Simulation summary

compound	system	theory	remark	result
hydroxylated (0001) surface of hexagonal La2O3 with 10.0 OH groups per nm²	reaction [C6H6N]* + HfCl4 → Cl* + [C6H6N]HfCl3 at a full inhibitor layer of aniline (bound by aniline + OH* → C6H6N* + H2O; 3.3 per nm²), less one molecule per cell,, cell footprint 1.20 nm², gas pressure set to 10 Pa	transition-state theory on HSE06-D3(BJ)//r2SCAN+rVV10	not checked against measurements; from a constrained structure, not a true saddle; the constraint may raise the top; the products lie above the transition state; the slab has a lower form; the surface has many forms, and lower ones may exist; with estimated vibrations	base-10 logarithm of the unimolecular rate constant from the adsorbed state in s⁻¹ at 250 °C 7.7
bare Ru(0001)	reaction TiCl4 → TiCl3* + Cl* at a full inhibitor layer of bis(dimethylamino)dimethylsilane (bound by SiMe2(NMe2)2 → SiC6H17N2* + ½ H2; 1.9 per nm²), 1.57 nm² cell, gas at 10 Pa	transition-state theory on optB88-vdW//r2SCAN+rVV10	not checked against measurements; from a constrained structure, not a true saddle; the adsorbed precursor is ionized, so this holds only at about one per cell; the inhibitors move aside, over an unknown barrier; the rate leaves out the wait in a deeper state, so may be far too fast; the top may be a constrained point on the way into the layer; with estimated vibrations	base-10 logarithm of the unimolecular rate constant from the adsorbed state in s⁻¹ at 250 °C 8.6
a-HfO2 (6.7 OH/nm²)	reaction [C6H4FN]H* + Hf(NMe2)4 → [C6H4FN]Hf(NMe2)3* + HNMe2 (Hf(NMe2)4 = tetrakis(dimethylamido)hafnium) at a full inhibitor layer of FC6H4NH2 (bound by FC6H4NH2 + OH* → C6H5NF* + H2O; 3.3 per nm²), less one molecule per cell,, cell footprint 1.19 nm², gas pressure set to 10 Pa	transition-state theory on ωB97M-V//r2SCAN+rVV10	not checked against measurements; one patch of a glass that a learned potential made; with estimated vibrations	base-10 logarithm of the unimolecular rate constant from the adsorbed state in s⁻¹ at 250 °C 0.2
clean W(110)	reaction MoOF4 → MoF4* + O* at a full inhibitor layer of butanethiol (bound by BuSH → C4H9S* + ½ H2; 6.1 per nm²), cell footprint 1.48 nm², gas pressure set to 10 Pa	transition-state theory on optB88-vdW//r2SCAN+rVV10	not checked against measurements; from a constrained structure, not a true saddle; the adsorbed precursor is ionized, so this holds only at about one per cell; the inhibitors move aside, over an unknown barrier; the top may be a constrained point on the way into the layer; with estimated vibrations	base-10 logarithm of the unimolecular rate constant from the adsorbed state in s⁻¹ at 400 °C -2.6
SiO2(101) (α-cristobalite, 4.9 single SiOH/nm²)	reaction O-[C3H9Si]* + MoCl5 → O-MoCl4* + [C3H9Si]Cl at a full inhibitor layer of (dimethylamino)trimethylsilane (bound by SiMe3(NMe2) + H* → SiC3H9* + C2H7N; 2.5 per nm²), less one molecule per cell,, cell footprint 1.63 nm², gas pressure set to 10 Pa	transition-state theory on HSE06-D3(BJ)//r2SCAN+rVV10	not checked against measurements; an unconfirmed saddle; with estimated vibrations	base-10 logarithm of the unimolecular rate constant from the adsorbed state in s⁻¹ at 400 °C -9.9
clean TiN(100)	reaction Mo(CO)6 → Mo(CO)5* + CO* at a full inhibitor layer of butanal (bound by butanal → C4H7O* + ½ H2; 5.6 per nm²), cell footprint 1.78 nm², gas pressure set to 10 Pa	transition-state theory on optB88-vdW//r2SCAN+rVV10	not checked against measurements; from a constrained structure, not a true saddle; with estimated vibrations	base-10 logarithm of the unimolecular rate constant from the adsorbed state in s⁻¹ at 250 °C -8.9
β-Si3N4(0001) slab carrying 6.0 OH and 6.0 NH surface groups per nm²	reaction O-H* + Ru(C6H6)(chd) → O-Ru(chd)(C6H6·H)* (Ru(C6H6)(chd) = (benzene)(1,3-cyclohexadiene)ruthenium), cell footprint 1.50 nm², gas pressure set to 10 Pa	transition-state theory on HSE06-D3(BJ)//r2SCAN+rVV10	r2SCAN+rVV10 missed its lab check on sticking probabilities; a lower path may exist; the slab has a lower form; with estimated vibrations	base-10 logarithm of the unimolecular rate constant from the adsorbed state in s⁻¹ at 250 °C -3.7
amorphous Ta2O5 with 4.7 OH per nm², carrying the product of O-H* + Mo(PhEt)2 → O-Mo(PhEt)(PhEt·H)*	reaction Mo(PhEt)(PhEt·H)* + H2 → MoH(PhEt)(PhEt·H)* + H* (with that H on an atom that held the fragment), 1.27 nm² cell, gas at 10 Pa	transition-state theory on HSE06-D3(BJ)//r2SCAN+rVV10	not checked against measurements; a higher saddle may lie on the way; a lower path may exist; includes a rearrangement of the surface; its electronic state is in doubt; one patch of a glass that a learned potential made; the adsorbed and transition states count from slightly different forms of the surface; the precursor's own reaction is doubtful; the reference surface isn't in its lowest form; the slab has a lower form; the surface rearranged as it relaxed; with estimated vibrations	base-10 logarithm of the unimolecular rate constant from the adsorbed state in s⁻¹ at 250 °C 2.0
clean Cu(111)	reaction [C4H9S]* + AlH3(NMe3) → [C4H9S]AlH3* + NMe3 (AlH3(NMe3) = trihydrido(trimethylamine)aluminium) at a full inhibitor layer of butanethiol (bound by BuSH → C4H9S* + ½ H2; 6.1 per nm²), cell footprint 1.48 nm², gas pressure set to 10 Pa	transition-state theory on rev-vdW-DF2//r2SCAN+rVV10	not checked against measurements; a higher saddle may lie on the way; with estimated vibrations	base-10 logarithm of the unimolecular rate constant from the adsorbed state in s⁻¹ at 250 °C -12.3
clean Mo(110)	reaction InCp → C5H4In* + H* (by C-H scission; InCp = (cyclopentadienyl)indium) at a full inhibitor layer of aniline (bound by aniline → C6H6N* + ½ H2; 2.6 per nm²), cell footprint 1.54 nm², gas pressure set to 10 Pa	transition-state theory on optB88-vdW//r2SCAN+rVV10	not checked against measurements; an unconfirmed saddle; the inhibitors move aside, over an unknown barrier; with estimated vibrations	base-10 logarithm of the unimolecular rate constant from the adsorbed state in s⁻¹ at 250 °C -4.2
Si0.5Ge0.5(100)-2×1 surface with one hydrogen atom bonded to each end of every dimer	reaction MoCl5 → MoCl4* + Cl* (opening one of the surface's Si-Ge bonds), cell footprint 1.22 nm², gas pressure set to 10 Pa	transition-state theory on optB88-vdW//r2SCAN+rVV10	r2SCAN+rVV10 missed its lab check on sticking probabilities; a higher saddle may lie on the way; its electronic state is in doubt; one random arrangement of the alloy; other bonds change too; with estimated vibrations	base-10 logarithm of the unimolecular rate constant from the adsorbed state in s⁻¹ at 250 °C 3.0
hydroxylated monoclinic ZrO2(-111), with 4.5 bridging OH per nm²	reaction O-H* + Ru(EtCp)(NC4H4) → O-Ru(NC4H4)* + EtCpH (Ru(EtCp)(NC4H4) = (ethylcyclopentadienyl)(pyrrolyl)ruthenium), 1.33 nm² cell, gas at 10 Pa	transition-state theory on HSE06-D3(BJ)//r2SCAN+rVV10	r2SCAN+rVV10 missed its lab check on sticking probabilities; a higher saddle may lie on the way	base-10 logarithm of the unimolecular rate constant from the adsorbed state in s⁻¹ at 250 °C -7.0
a-Al2O3 (7.2 OH/nm²)	reaction O-H* + HfCl4 → O-HfCl3* + HCl at a full inhibitor layer of butylphosphonic acid (bound by BuPO3H2 + OH* → PC4H10O3* + H2O; 5.4 per nm²), less one molecule per cell,, cell footprint 1.11 nm², gas pressure set to 10 Pa	transition-state theory on optB88-vdW//r2SCAN+rVV10	not checked against measurements; from a constrained structure, not a true saddle; one patch of a glass that a learned potential made; the products lie above the transition state; the reference layer relaxed to a lower form; the slab has a lower form; the top may be a constrained point on the way into the layer; with estimated vibrations	base-10 logarithm of the unimolecular rate constant from the adsorbed state in s⁻¹ at 250 °C 5.3
hydroxylated wurtzite ZnO(0001), with 5.6 bridging OH per nm²	reaction HfCl4 → HfCl3* + Cl* at a full inhibitor layer of (dimethylamino)trimethylsilane (bound by SiMe3(NMe2) + H* → SiC3H9* + C2H7N; 2.8 per nm²), less one molecule per cell,, 1.44 nm² cell, gas at 10 Pa	transition-state theory on optB88-vdW//r2SCAN+rVV10	not checked against measurements; the polar slab has an unscreened field; with estimated vibrations	base-10 logarithm of the unimolecular rate constant from the adsorbed state in s⁻¹ at 250 °C 7.4
dimerized Si(100)-(2×1) surface saturated with one H atom per dimer atom	reaction Si-H* + Mo(NtBu)2(NMe2)2 → Si-(Mo(NtBu)2(NMe2)2·H)* (Mo(NtBu)2(NMe2)2 = bis(tert-butylimido)bis(dimethylamido)molybdenum), cell footprint 2.36 nm², gas pressure set to 10 Pa	transition-state theory on optB88-vdW//r2SCAN+rVV10	r2SCAN+rVV10 missed its lab check on sticking probabilities; with estimated vibrations	base-10 logarithm of the unimolecular rate constant from the adsorbed state in s⁻¹ at 250 °C 2.1
native oxide of molybdenum, modeled as amorphous MoO3 with 4.1 OH per nm²	reaction Ru(tmm)(CO)3 → Ru(tmm)(CO)2* + CO (Ru(tmm)(CO)3 = tricarbonyl(trimethylenemethane)ruthenium) at a full inhibitor layer of butanethiol (bound by BuSH + OH* → C4H9S* + H2O; 4.1 per nm²), less one molecule per cell,, cell footprint 1.46 nm², gas pressure set to 10 Pa	transition-state theory on rev-vdW-DF2//r2SCAN+rVV10	not checked against measurements; from a constrained structure, not a true saddle; one patch of a glass that a learned potential made; with estimated vibrations	base-10 logarithm of the unimolecular rate constant from the adsorbed state in s⁻¹ at 250 °C -7.7
a-InGaZnO4 (6.9 OH/nm²)	reaction [C6H5N]H* + Ru(EtCp)2 → [C6H5N]Ru(EtCp)* + EtCpH (Ru(EtCp)2 = bis(ethylcyclopentadienyl)ruthenium) at a full inhibitor layer of aniline (bound by aniline + OH* → C6H6N* + H2O; 4.3 per nm²), cell footprint 1.16 nm², gas pressure set to 10 Pa	transition-state theory on rev-vdW-DF2//r2SCAN+rVV10	not checked against measurements; from a constrained structure, not a true saddle; its electronic state is in doubt; one patch of a glass that a learned potential made; the slab has a lower form; with estimated vibrations	base-10 logarithm of the unimolecular rate constant from the adsorbed state in s⁻¹ at 250 °C -45.6
Ge(100)-(2×1), with one H on each dimer atom	reaction Ge-H* + Si2H6 → Ge-SiH3* + SiH4, 1.28 nm² cell, gas at 10 Pa	transition-state theory on optB88-vdW//r2SCAN+rVV10	r2SCAN+rVV10 missed its lab check on sticking probabilities; other bonds change too; with estimated vibrations	base-10 logarithm of the unimolecular rate constant from the adsorbed state in s⁻¹ at 250 °C -4.0
amorphous Si2N2O slab bearing NH2 (1.7 nm⁻²), OH (3.4 nm⁻²) and NH (3.4 nm⁻²)	reaction O-[C3H9Si]* + Hf(NMe2)4 → O-Hf(NMe2)3* + [C3H9Si]NMe2 (Hf(NMe2)4 = tetrakis(dimethylamido)hafnium) at a full inhibitor layer of (dimethylamino)trimethylsilane (bound by SiMe3(NMe2) + H* → SiC3H9* + C2H7N; 2.5 per nm²), less one molecule per cell,, cell footprint 1.18 nm², gas pressure set to 10 Pa	transition-state theory on optB88-vdW//r2SCAN+rVV10	not checked against measurements; from a constrained structure, not a true saddle; its edge-sharing tetrahedra may be unusually reactive; one patch of a glass that a learned potential made; the slab has a lower form; with estimated vibrations	base-10 logarithm of the unimolecular rate constant from the adsorbed state in s⁻¹ at 250 °C -16.4
bare WC(0001), W-terminated	reaction Ru(tmm)(CO)3 → Ru(tmm)(CO)2* + CO* (Ru(tmm)(CO)3 = tricarbonyl(trimethylenemethane)ruthenium) at a full inhibitor layer of aniline (bound by aniline → C6H6N* + ½ H2; 3.4 per nm²), less one molecule per cell,, cell footprint 0.88 nm², gas pressure set to 10 Pa	transition-state theory on optB88-vdW//r2SCAN+rVV10	not checked against measurements; a higher saddle may lie on the way; a spectator ligand has slipped on or left its metal; the layer has a lower form; with estimated vibrations	base-10 logarithm of the unimolecular rate constant from the adsorbed state in s⁻¹ at 250 °C 8.1
(0001) surface of wurtzite CoO bearing 5.7 bridging OH groups per square nanometre, representing cobalt native oxide	reaction O-H* + Hf(NO3)4 → O-Hf(NO3)3* + HNO3, cell footprint 1.40 nm², gas pressure set to 10 Pa	transition-state theory on optB88-vdW//r2SCAN+rVV10	r2SCAN+rVV10 missed its lab check on sticking probabilities; a lower path may exist; includes a rearrangement of the surface; the adsorbed molecule has a nearly broken bond; this method nearly closes the oxide's gap; with estimated vibrations	base-10 logarithm of the unimolecular rate constant from the adsorbed state in s⁻¹ at 250 °C -0.5
clean Pt(111)	reaction Ru(EtCp)(NC4H4) → Ru(NC4H4)* + EtCp* (Ru(EtCp)(NC4H4) = (ethylcyclopentadienyl)(pyrrolyl)ruthenium), cell footprint 1.07 nm², gas pressure set to 10 Pa	transition-state theory on rev-vdW-DF2//r2SCAN+rVV10	this method missed its lab check on sticking probabilities; a lower, reacted state exists; crowded by its periodic images; its electronic state is in doubt; with estimated vibrations	base-10 logarithm of the unimolecular rate constant from the adsorbed state in s⁻¹ at 250 °C 4.4